Computed values

| Crystal | Symmetry | Functional | Result |
|---|---|---|---|
| I6 Na3 Sc1 | P-31c | r²SCAN+rVV10 | volume per atom 36.7 Å³/atom |
| F7 Mn2 | P-1 | r²SCAN+U | ΔE_f -2.54 eV per atom |